Calculated properties

formula & space group & case & method & remark & energy of formation [eV/atom] & experiment \\
\hline
monoclinic AgAuB4C4 & P2/m & - & GGA-PBE & - & 0.3 & - \\
monoclinic HfO2 & - & - & LDA & doubtful: it includes the strain energy of another functional's geometry & -4.0 & formation enthalpy = -1113 kJ/mol (monoclinic, 298 K) \\
P2TeO8 & Pnnm & started as Pnnm & PBE+D3(BJ) & - & -1.6 & - \\
monoclinic ordered CdSe0.5Te0.5 & C2 & - & r²SCAN & - & -0.6 & - \\
AgGaOS & P3m1 & - & GGA-PBEsol & - & -0.6 & - \\
orthorhombic In2GaAsSb2 & Pmn2_1 & - & LDA & - & -0.1 & - \\
trigonal Nb4BPO2 & P-3m1 & - & GGA-PBE & - & -1.1 & - \\
wurtzite SiC & - & - & rSCAN & doubtful: it includes the strain energy of another functional's geometry & -0.3 & SiC (β, F-43m): formation enthalpy = -65 kJ/mol (298.15 K) \\
cubic erbium iron cobalt boride (Er2Fe8Co13B6) & Fm-3m & - & GGA-PBE & - & -0.2 & - \\
cubic ordered SrHf0.5Zr0.5O3 & Fm-3m & - & GGA-PBEsol & - & -3.4 & - \\
trigonal intermetallic CoCu2 & P-3m1 & - & PET-OMat-S (machine-learned potential) & - & 0.1 & - \\
orthorhombic ordered AlP0.25As0.5Sb0.25 & Amm2 & - & vdW-DF2 & - & -0.6 & - \\